Cd4BeS5 (cadmium beryllium sulfide) [I-4m2, no. 119] by DFT (r2SCAN) -> effective mass of electrons 0.20 m0
K3NaAu2As2 (potassium sodium gold arsenide) [Pm, no. 6], under 8 GPa by hybrid DFT (HSE06) -> d_max from As to its first coordination shell 2.480 angstrom, volume strain εV -18.67 %
ZrCr2B4 [Immm] by DFT (r2SCAN) (remark: doubtful: the average over energy may be far from the value at the Fermi level itself, and can even change the other way) -> DOS within ~0.2 eV of EF 0.633 states/eV per atom
ZrMo2SiC4 [P3m1, no. 156] by TM (remark: doubtful: it includes the strain energy of another functional's geometry) -> E_f 0.12 eV atom⁻¹
TiIr4In3 intermetallic [I4/mmm, no. 139] by MACE-MPA-0 (machine-learned potential) (remark: without LO-TO splitting) -> highest phonon wavenumber at q = 0 (without LO–TO splitting) 226 cm-1
Mg3Zn3Se4Te2 [P3m1] by AM05 -> calculated minimum direct band gap 1.121 eV
NpTe [Pm-3m] by hybrid DFT (HSE06) -> DOS within ~0.2 eV of EF 1.418 states/eV per atom, electron spin polarization in an energy window around EF 95.15 %, largest local spin magnetic moment μ_spin 4.246 Bohr magnetons
C10H6N4O4 [Fmmm, no. 69], under 1 GPa by rVV10 -> calculated electronic band gap 1.79 eV
Ag2F3 (silver fluoride) [R-3c, no. 167], R-3c symmetry prior to optimization by hybrid DFT (HSE06) (remark: doubtful: the run may have ended in a false, metastable or unconverged electronic or spin state) -> calculated electronic band gap 0.00 eV
H2InCl5 [P1, no. 1] by HSE06+D3 -> calculated minimum direct band gap 5.143 eV
Nb4CN3 [Cmmm, no. 65] by RPA@r2SCAN -> E_f -0.96 eV atom⁻¹
Zr2TaS5Te [Cm], -1% biaxial strain in the (001) plane by HSE06+D3(BJ) -> V/N 21.2 Å^3/atom
Sb3Al2N3P2 [Cm, no. 8] by PET-OMat-S (machine-learned potential) -> minimum optical phonon frequency ω_min at the Γ point (imaginary modes negative) 44.83 cm-1
NbOF2 [P4/mmm, no. 123] by hybrid DFT (HSE06) -> calculated electronic band gap 0.00 eV
WTlCl6 (tungsten thallium chloride) [F-43m, no. 216] by DFT (PBEsol) -> Poisson's ratio (Voigt–Reuss–Hill average) 0.338, longitudinal sound speed in the polycrystalline material 2.077 km/s, polycrystalline shear wave velocity 1.029 km/s, Debye temperature from elastic constants 113.1 K
boron monosulfide [Fmm2, no. 42] by r2SCAN+rVV10 -> density 2.570 g/cm3, average nearest-neighbour interatomic distance 1.834 angstrom, lattice parameter a 3.035 angstrom, lattice parameter b 13.91 angstrom, c-axis lattice parameter 5.250 angstrom, average distance from the S site to its 3 nearest neighbors 1.944 angstrom